First-principles data

crystal & space group & system & method & remark & result \\
\hline
the aqueous cleavage of the Si-C bond of Si(OH)3-CH3 (a cluster model of a low-k organosilicate) by F⁻ & - & 3 further explicit waters, etchant at 1 mol/L, associative path & ωB97M-V/C-PCM//B3LYP-D4 & this method missed its lab check; the change with temperature is unreliable & common logarithm of the transition-state theory (TST) rate per bond per second in 1 molar etchant at 80 °C -10.9 \\
otherwise H-covered Si(110) & - & band of the wag of SiH2 bonded to Cl and Ge (one mode per cell) at the reacting site after the step SiH2Cl2(g) → SiH2Cl* + Cl* (at two bonded surface atoms (bare Ge and bare Ge)), 1.3 nm² cell & DFT-PBEsol & not checked against measurements; the product may have lower forms; rough, from few k-points & IR intensity per cell summed over both in-plane directions 57 km/mol \\
free-standing (111) slab of monoclinic (P21/c) Hf$_{0.5}$Zr$_{0.5}$O$_2$ with 5 cation layers & - & Hf/Zr alternating plane by plane, ε$_{xx}$ = ε$_{yy}$ = -3%, unpassivated & r²SCAN+rVV10 & not checked against measurements & mean cation–anion bond length in cation layer 1 (numbered from the higher-vacuum-level side) 2.094 angstrom; mean cation–anion bond length in cation layer 2 (numbered from the higher-vacuum-level side) 2.110 angstrom; mean cation–anion bond length in cation layer 3 (numbered from the higher-vacuum-level side) 2.111 angstrom; mean cation–anion bond length in cation layer 4 (numbered from the higher-vacuum-level side) 2.110 angstrom; mean cation–anion bond length in cation layer 5 (numbered from the higher-vacuum-level side) 2.096 angstrom \\
gaseous Mo(CO)2(CNMe) & - & name: dicarbonyl(methyl isocyanide)molybdenum & B2GP-PLYP-D3(BJ)//ωB97X-D3(BJ) & - & vertical IE 7.24 eV \\
SiC & F-43m & thallium replacing silicon at the intrinsic stacking fault on the (111) plane, -1 charge state, referenced to the corresponding bulk site on the energetically favored side of the polar fault & PBEsol on rescaled r²SCAN geometries (VASP) & not checked against measurements; uncertain by about 0.01 eV from the potential step across the fault & relative energy of the site with local hexagonal stacking 0.3 Å from the fault midplane on the cation-face side 0.120 eV; E$_{site}$ (hexagonal stacking, 2.2 Å from the fault midplane toward the anion face) -0.022 eV \\
baddeleyite-type HfO$_2$ & - & H–N complex (H$_{\mathrm{i}}$–N$_{\mathrm{O}}$), O site with 3 Hf ligands, mean bond length 2.08 Å, net spin moment 1 μB when the charge is +3 and 0 μB when it is +2, metastable geometry at charge +3 & HISS & it has rearranged away from the named sites; one charge is never the lowest (negative U); the pair isn't bound at some charges; such values missed their lab check & emission FWHM at 0 K for electron capture in charge state +3 0.64 eV \\
reaction Mo(PhEt)2* → Mo(PhEt)* + PhEt* on Mo(110) precovered with 4.6 H per nm² & - & 1.75 nm² cell, PhEt: ethylbenzene & rev-vdW-DF2 & this method missed its lab check on clean surfaces' barriers; the path may rise further; any barrier to entering the layer is left out; only an estimate, as no saddle converged & saddle-point energy with respect to the gaseous reactant -0.84 eV \\
w-AlN:Lu with Lu at 33.3% of cation sites & - & (0001) film, biaxial strain ε = -2%, one Al$_{32}$Lu$_{16}$N$_{48}$ quasirandom cell, lowest-lying unconstrained +P to −P path found, 48 f.u. & DFT-PBEsol & not checked against measurements & ferroelectric switching barrier 51.9 meV per formula unit \\
alpha-quartz SiO$_2$ & P3$_2$21 & Zr replacing Si, net spin moment: 0 μB for charge 0, 1 μB for charge -1 & DD-r²SCAN & the same atoms are lower as another defect; such values missed their lab check & Franck–Condon energy E$_{FC}$ in final charge state 0, from the ground-state geometry of initial charge state -1 1.74 eV; S (q = 0, from the q = -1 geometry) 64; effective phonon frequency ħΩ for charge state 0 in the 0/-1 configuration coordinate diagram 23 meV; effective phonon frequency ħΩ for charge state -1 in the 0/-1 configuration coordinate diagram 27 meV; emission FWHM at 0 K for hole capture in charge state -1 0.62 eV \\
Ru$_2$Al$_3$ & I4/mmm & - & RPBE//rev-vdW-DF2 & - & formation enthalpy at 298 K including harmonic vibrational contributions -0.670 eV per atom \\
monoclinic ZrO$_2$ & P2$_1$/c & C–C complex (C$_{\mathrm{O}}$–C$_{\mathrm{O}}$), +2 charge state, on the oxygen site with 3 zirconium neighbors between 2.05 and 2.16 Å & DFT (r2SCAN) & - & q$_{Bader}$(Zr) for one atom 2.3 Å from the defect center 2.56 e; O Bader charge averaged over 3 atoms located 2.7 Å from the center of the defect -1.34 e; Bader charge of one Zr atom 2.9 Å from the defect center (lower value of the 2 types at that distance) 2.61 e; net Bader charge of one zirconium atom located 2.9 Å from the center of the defect, for the higher-valued of 2 kinds of site there 2.67 e; O Bader charge averaged over 2 atoms located 2.9 Å from the center of the defect -1.28 e; Zr Bader charge averaged over 2 atoms located 3.0 Å from the center of the defect 2.63 e \\
isolated strontium atom on a free-standing hexagonal BN monolayer with a single nitrogen vacancy & - & as adsorbed, bottom-side approach & r²SCAN+rVV10 & - & Bader partial charge of strontium 0.88 e; Hirshfeld spin moment of Sr 0.80 μB; net spin magnetization 1 μB; nearest-neighbour Sr–B distance 2.74 angstrom; nearest-neighbour Sr–N distance 2.80 angstrom \\
gas-phase ion-pair formation e⁻ + BCl2(acac) → BCl(acac)⁺ + Cl⁻ + e⁻ & - & acac: acetylacetonato & B2GP-PLYP-D3(BJ)//ωB97X-D3(BJ) & not checked against measurements & thermochemical threshold at 0 K 5.90 eV \\
a-In–Ga–Zn–O with cation ratio In:Ga:Zn = 1:1:2 & - & O atom (bonded to 2 In and 2 Zn at 1.99 to 2.09 Å), undefected host, quenched structure no. 2 & r²SCAN with semicore states & such values missed their lab check; a learned potential made the glass; the sign means little, as η is near 1 & NQCC C_Q for ¹⁷O -2.06 MHz \\
AuAl$_2$ & Fm-3m & bound O–vacancy pair, with the vacancy on the Au site,, O coordinated by 3 Al & r²SCAN+rVV10 on rescaled r²SCAN geometries & not checked against measurements & binding energy of interstitial oxygen to the vacancy excluding ZPE (positive for attraction) 2.04 eV; energy released when the vacancy captures an interstitial O atom (positive if exothermic, with r²SCAN zero-point correction) 2.04 eV \\
extra F atom at the dangling bond of a C atom bound to three Si atoms near the interface of SiO$_2$ on the (0001) and (000-1) faces of 4H-SiC & - & depth 0.9 Å in the 4H-SiC, SiO$_2$ on C-face (000-1), interface 2 & hybrid DFT (HSE06) & one site in one model; the site was built around H, so may be tight; a lower structure may be missing; not checked against measurements & energy gain on capture of a free F atom (positive if bound) without change of the charge state 0 3.58 eV; E$_b$(F) (free-atom reference, E$_F$ = E$_V$ of 4H-SiC, positive if bound) 3.58 eV; binding energy relative to an isolated F atom with the Fermi level at midgap of 4H-SiC (positive = bound) 3.58 eV; F binding energy relative to the gas-phase atom (positive when bound, electron chemical potential at the 4H-SiC CBM) 2.31 eV \\